Q: What does DFT-PBEsol give for the band of the symmetric Si-C stretch of CH3 bonded to Si (mixed with the symmetric Si-O stretch of O bonded to two Si; one mode per cell) at the reacting site before the step O-SiMe3* + GaMe3 → O-GaMe2* + SiMe4 (earlier: SiMe3(NMe2) binds at O-H and loses NMe2 as HNMe2) on α-cristobalite SiO2(101) with 4.9 single silanols per nm² (1.6 nm² cell)?
A: The mean length of the bonds involved in the stretch is 1.864 angstrom.